According to PBEsol, Ca3Sn (P63/m) has a volume of 30.5 Å³/atom.

According to PET-MAD-S 1.6 (machine-learned potential), Rb2NaRhBr6 (P-3m1) has a volume of 32.8 Å³/atom.